First-principles data

PBEsol predicts that trigonal yttrium aluminum nitride (YAl$_{3}$N$_{4}$) (space group P3m1) has a volume per atom of 12 Å³/atom.
LDA predicts that InGaNSb (space group P3m1) (+1% biaxial strain in the (0001) plane) has a mean density of states in a window of roughly ±0.2 eV centred on E$_{F}$ of 0.206 states/eV per atom.
PBE predicts that KBiHf2O6 (space group Amm2) (started as Amm2) has a volume per atom of 15 Å³/atom.
LDA gives monoclinic titanium aluminum silicide (Ti$_{4}$AlSi$_{3}$) (space group Pm) ((010) plane strained biaxially by -2.4%, remaining dimensions unchanged) a mean density of states in a window of roughly ±0.2 eV centred on E$_{F}$ of 0.507 states/eV per atom.
PBEsol predicts that a freestanding sheet of titanium telluride (TiTe$_{2}$) has a work function Φ of 4.8 eV.
r²SCAN predicts that hexagonal SiO$_{2}$ (space group P6$_{5}$22) (+1.5% [0001] uniaxial strain) has a lowest zone-centre optic mode frequency (negative when imaginary) of -45.19 cm⁻¹, an average ε$_{∞}$ of 1.934, a directionally averaged long-wavelength refractive index of 1.391 and a refractive index difference n$_{e}$ − n$_{o}$ of 0.010. Measurements on unstrained SiO2 (amorphous) find an electronic permittivity of 2.25. Measurements on unstrained SiO2 (quartz, P3121) find a refractive index of 1.544 (at 589 nm, birefringent) and a size of the birefringence of 0.009 (amethyst quartz).
PBEsol gives MgS (space group P63mc) a calculated band gap of 3.3 eV.
SCAN predicts that orthorhombic CdZr$_{2}$NiIn intermetallic (space group Cmmm) (remark: doubtful: it includes the strain energy of another functional's geometry) has an E$_{form}$ of -0.4 eV/atom.
LDA predicts that MgSnGe2N4 (space group Cm) (at 20 GPa) (remark: doubtful) has a hole conductivity effective mass (directional harmonic mean) of 0.684 m_0.
PET-OMAD-S (machine-learned potential) gives rhombohedral Ga$_{4}$PAsSb$_{2}$ (space group R3m) an E$_{form}$ of -0.2 eV/atom.
PBE gives orthorhombic lanthanum tungsten molybdenum nitride (La$_{2}$WMoN$_{6}$) (space group Pmm2) an a-axis length of 3.893 Å, a b-axis lattice constant of 7.789 Å, a lattice constant c of 4.586 Å, a ρ of 7.661 g/cm^3, a mean nearest-neighbour (NN) spacing of 2.019 Å and a shortest bond length from Mo to its first coordination sphere of 1.772 Å.
PBE predicts that Hf3Ti2N5 (space group R-3m) (-1% uniaxial strain along [11-20]) has a volume per atom of 11 Å³/atom.